DFT results

Crystal, Space group, Theory, Formation enthalpy [eV/atom]
trigonal cadmium hydroxide fluoride, "P-3m1, trigonal", r2SCAN+rVV10, -1.64
triclinic Cr1 N33 O15 Zr31, "P1, triclinic", r2SCAN, -2.30
monoclinic O6 Tl2 W1, "P2/c, monoclinic", r2SCAN, -1.43
tetragonal Ag1 H3 Hf1 Zr1, "P4/nmm, tetragonal", r2SCAN, -0.43